Calculated properties

compound  system  functional  remark  result
interstitial H near the interface of nitrided SiO2 on the polar faces of 4H-SiC  1.0 Å into the 4H-SiC from interface 1, the Si face, (0001), of 4H-SiC against nitrided SiO2, bonded to 1 C + 1 Si at charge +1, bonded to 2 Si at charge -1  DFT (r2SCAN)  one site in one model; a metastable level in HSE06; its depth differs with its charge; the same calculation in HSE06 missed its lab check  thermodynamic charge-state transition energy (0/-1) measured from the valence band top of 4H-SiC 1.38 eV
an O vacancy near the interface of Al2O3 on 4H-SiC(0001)  3.1 Å into the amorphous Al2O3 from interface 2, the C face, (000-1), of 4H-SiC against Al2O3, at a site bonded to 3 Al  DFT (r2SCAN)  one site in one model; a nearby site is lower; a lower state of another sort isn't counted; the same calculation in HSE06 missed its lab check  thermodynamic charge-state transition energy (+1/0) measured from the valence band top of 4H-SiC 1.21 eV